Calculated properties

An O atom (bonded to 1 Ga and 3 Zn; 2.33 Å from the defect) at an O vacancy (charge 0; the missing O was bonded to 2 Ga and 3 Zn; nearest metals Zn at 1.7 Å, Ga at 1.7 Å, Ga at 2.3 Å, Zn at 2.4 Å and Zn at 2.5 Å) in a-InGaZnO4 (low density, 5.53 g/cc) was studied in DFT-r2SCAN (remark: such values missed their lab check; a learned potential made the glass), where its ¹⁷O QCC (C_Q) equals -1.99 MHz and its η_Q equals 0.51.